First-principles data

| Crystal | Space group | System | Method | Result |
|---|---|---|---|---|
| antimony trisulfide (Sb2S3) | P-1 | (001) surface, terminated by S over S and Sb | r2SCAN+rVV10 | work of cleavage 19.6 meV/Å²; mean in-plane tensile surface stress -0.1 N/m |
| (100) Zn(NO3)2·2H2O surface | P2_1/c | terminated by O over H | r2SCAN+rVV10 | work of cleavage 34.1 meV/Å²; occupied surface-state energy relative to the VBM 0.22 eV; mean in-plane tensile surface stress 0.2 N/m |
| CuP15 | P-1 | (001) surface, ending in P over 2 P | r2SCAN+rVV10 | work of cleavage 26.3 meV/Å²; mean in-plane tensile surface stress 0.1 N/m |
| (0001) InSiTe3 surface | P-31m | terminated by 3 Te over Si | r2SCAN+rVV10 | work of cleavage 17.4 meV/Å²; mean in-plane tensile surface stress 0.0 N/m |
| tungsten disulfide (WS2) | P-6m2 | (0001) surface, terminated by S over W | r2SCAN+rVV10 | work of cleavage 15.5 meV/Å²; mean in-plane tensile surface stress 0.0 N/m |
| MnSb2F12 | P-1 | (001) surface, ending in F over F, F and Sb | r2SCAN+U+rVV10 | work of cleavage 18.2 meV/Å²; mean in-plane tensile surface stress 0.0 N/m |
| C7H14AgF3O3S4Si | P21 | (001) surface, ending in H over half a plane of H, H, C and 2 H | r2SCAN+rVV10 | work of cleavage 9.1 meV/Å²; mean in-plane tensile surface stress 0.1 N/m |
| (001) Ta5Te2 surface | I4/mmm | terminated by Te over Ta | r2SCAN+rVV10 | work of cleavage 33.1 meV/Å²; mean in-plane tensile surface stress -0.2 N/m |